DFT results

When Zn2SSe (space group P3m1, no. 156) (+4.5% (0001) biaxial strain, out-of-plane dimension fixed) is calculated with DFT-LDA, the calculated lowest direct band-gap energy E_dir is 1.129 eV.

In the lab, HgS (P3121) shows a = 4.14, c = 9.49 Å (cinnabar). We ran GGA-PBEsol on α-HgS (remark: doubtful) and found that its a is 4.108 Å and its mean S-site bond distance (CN = 4) is 2.696 Å.

When TaTiC (space group P-3m1, no. 164) is calculated with SCAN, the formation energy per atom is -0.64 eV/atom.

We ran SCAN on ZrTiSiGe (space group Pm, no. 6) (remark: doubtful: it includes the strain energy of another functional's geometry) and found that its formation energy per atom is -0.79 eV/atom.